Ir2AlSi (211) surface in Fm-3m, No. 225
functional: r2SCAN meta-GGA
remark: perhaps lowered by a distortion
γ_surf: 0.69 J/m²

thallium fluoride in P4/nmm, No. 129
functional: HSE06 hybrid DFT
calculated Eg: 3.61 eV

La2RhSi2 in C2/m, No. 12
functional: r2SCAN meta-GGA
net spin moment: 0.00 μB per atom

A-type scandium oxide, non-spin-polarized
functional: HSE06+D3
calculated smallest valence-to-conduction band separation at the same k-point: 5.76 eV
theoretical density: 4.30 g/cm³
lab value: Sc2O3 (Ia-3): density = 3.86 g/cm³ (calculated theoretical (pore-free) density); Sc2O3 (bixbyite, Ia-3): band gap = 6.3 eV

ordered PdIn0.5Al0.5 in P2_1, No. 4
functional: DFT-LDA
E_form: -0.73 eV per atom

RhPtGe (211) surface in Pnma, No. 62
functional: r2SCAN meta-GGA
γ_surf: 1.82 J/m²

SrNdThAl6 in P6mm, No. 183
functional: r2SCAN meta-GGA
remark: 4f moments left out
net spin moment: 0.00 μB per atom

Y2GeI2 in R-3m, No. 166
functional: HSE06 hybrid DFT
calculated smallest valence-to-conduction band separation at the same k-point: 1.02 eV

NC–Si–O–Si–OH dimers at −1% strain
functional: DFT (PBE)
E_strain + E_steric: 0.11 eV per dimer
ionization energy (IE): 6.55 eV

PaRu3 (221) surface in Pm-3m, No. 221
functional: DFT (PBE)
γ_surf: 2.07 J/m²

Ac2ThNi4 in P6/mmm, No. 191
functional: r2SCAN meta-GGA
net spin moment: 0.00 μB per atom

HfV2 (100) surface in I4_1/amd, No. 141
functional: r2SCAN meta-GGA
γ_surf: 2.17 J/m²

GaZrSe in Pnma, No. 62
functional: r²SCAN+rVV10
volume per atom: 19.2 Å3/atom

Pd2Cu5 (10-10) surface in P6/mmm, No. 191
functional: DFT (PBE)
γ_surf: 1.26 J/m²

ordered Mg0.5Zn0.5O (11-20) surface in P3m1, No. 156
functional: r2SCAN meta-GGA
γ_surf: 1.35 J/m²

Na3TlI4 in Cmcm, No. 63
functional: r²SCAN+rVV10
volume per atom: 34.6 Å3/atom